Computed values

| Formula | Space group | System | Functional | Remark | Isotropic part of the ²⁹Si hyperfine tensor [MHz] | Anisotropic part b of the silicon-29 hyperfine interaction (where A∥ = a + 2b) [MHz] |
|---|---|---|---|---|---|---|
| diamond cubic Si | Fd-3m, No. 227 | vanadium in an interstitial position, charge 0, spin 5/2, about Td symmetry, nucleus: Si with 4 Si at 2.35 to 2.36 Å, 5.95 Å from the atom with the most spin, mean of 12 alike | PBEsol on HSE06 geometries | the ground state is unsure; the isotropic part lacks core polarization | -4.24 | -0.17 |